formula & space group & case & method & remark & energy of substitution [eV] \\
\hline
SrCu2O4 & I41/a & S substituting for O, 1 in 16 & MACE-MPA-0 (machine-learned potential) & - & 2.08 \\
GaAl$_5$P$_6$ & P31m & Si dopant on a P site (Si$_{\mathrm{P}}$) (site 2 of 3), 1 out of 18 & MACE-MPA-0 (machine-learned potential) & - & 1.98 \\
TiSe2 & C2/m & Nb substituting for Ti, 1 in 12 & rVV10 & - & 0.95 \\
alpha-FeSi$_2$ & - & Rh dopant on a Si site (Rh$_{\mathrm{Si}}$), 1 out of 16 & LDA & doubtful: it includes the strain energy of another functional's geometry & 0.54 \\